Simulation summary

hybrid DFT (HSE06) gives Zr4HfSiN2 (P-6m2) (biaxially strained by +2.4% in the (0001) plane) an electronic DOS in a window of about ±0.2 eV centered on the Fermi energy of 0.532 states/eV per atom.
SCAN predicts that NbCr3Al2C2 (P3m1) has an electronic DOS in a window of about ±0.2 eV centered on the Fermi energy of 0.640 states/eV per atom.
TPSS predicts that hexagonal Ti3Sn ([0001] axis strained uniaxially by +1.5%) (remark: doubtful: the average over energy may be far from the value at the Fermi level itself, and can even change the other way) has an electronic DOS in a window of about ±0.2 eV centered on the Fermi energy of 1.127 states/eV per atom.
DFT (LDA) gives TaFeGa5 (P4/mmm) (biaxially strained by -0.75% in the (001) plane) (remark: doubtful: the k-mesh, or the interpolation on it, may be too coarse) an electronic DOS in a window of about ±0.2 eV centered on the Fermi energy of 0.477 states/eV per atom.
revTPSS gives Sc3C2 (R-3m) (5 GPa) an electronic DOS in a window of about ±0.2 eV centered on the Fermi energy of 0.408 states/eV per atom.
DFT-PBEsol gives P2S2Se (Immm) an electronic DOS in a window of about ±0.2 eV centered on the Fermi energy of 0.269 states/eV per atom.
DFT (r2SCAN) gives Ti5Ga2N3 (R-3m) an electronic DOS in a window of about ±0.2 eV centered on the Fermi energy of 0.507 states/eV per atom.
DFT-PBEsol predicts that Mg3Pd4Ga2 (P-3m1) (biaxially strained by -2.4% in the (0001) plane) has an electronic DOS in a window of about ±0.2 eV centered on the Fermi energy of 0.370 states/eV per atom and a mean biaxial stress (tension positive) of -6.548 GPa.